First-principles data

CuMoO4-III (space group P-1) by HSE06 (remark: not the ground state) → largest local magnetic moment (spin contribution) 0.767 μB
Ti₈CoNi₃ (space group C2/m) by GGA-PBEsol (remark: doubtful: it relaxed to a cell whose proportions differ from the given one's by over 8%) → electronic density of states near the Fermi level (within about 0.4 eV) 0.902 states/eV per atom, largest normal-mode wavenumber at the simulation cell's Brillouin-zone center 328.7 1/cm, alloy formation enthalpy from the I4/mmm parent compounds Ti₂Co and Ti₂Ni 0.450 meV per atom